Calculated properties

W$_3$MoSe$_{12}$ (#75) was studied in DFT (r2SCAN), where its hole mass (harmonic mean over directions) equals 0.955 m_e.